DFT results

r2SCAN+U gives Al5Li5Ni8O18 (space group Cm) a net spin moment of 0.0 μB/atom.
DFT (r2SCAN) predicts that Nb4C3 (space group Pm-3m) has a volumetric mass density of 7.69 g/cm3, an energy above the convex hull of competing phases of 176 meV per atom, a cohesion energy of 7.44 eV/atom and a D(E_F) of 0.60 per eV per atom.
DFT (r2SCAN) predicts that Au3Ga (space group P63/mmc) has a net spin moment of 0.0 μB/atom.
r2SCAN+U gives CrF6Li4 (space group Cmmm) a calculated E_gap of 3.3 eV.
r2SCAN+rVV10 predicts that BaFe2Se3 (space group Amm2) has a formation energy from the elements of -1.1 eV/atom.
DFT (PBE) gives CLa2Li2S2 (space group R-3m) a V/N of 20 Å3/atom.
PBEsol+DMFT at 600 K, paramagnetic predicts that CrO4Sr2 (space group I4/mmm) (double counting: following, kelvin: 600) has a paramagnetic DFT+DMFT gap of 0.0 eV, a mass renormalisation factor within DMFT of 4.7, a DMFT electronic specific heat coefficient per formula unit of 148.2 mJ/(mol K²), a largest long-lived local moment along one axis in paramagnetic DMFT of 1.9 μ_B and a maximum instantaneous local moment along a single axis (DMFT) of 2.32 μ_B.
DFT (r2SCAN) gives BiInK2 (space group I41cd) a net spin moment of 0.0 μB/atom.
r2SCAN+U gives CsFe2F7 (space group Amm2) a V/N of 16 Å3/atom.
DFT (PBE) predicts that EuCo2Si2 (space group I4/mmm) has a V/N of 15 Å3/atom.
DFT (r2SCAN) predicts that dimanganese boride (Mn2B) (space group Pnma) has a net spin moment of 0.0 μB/atom.
DFT (PBE) predicts that CrF6MnTl (space group F-43m) has a maximum local magnetic moment of 4.16 μ_B, a spontaneous magnetization of 0.68 T and an energy of the lowest non-ferromagnetic order relative to the ferromagnetic state of 13 meV per magnetic atom.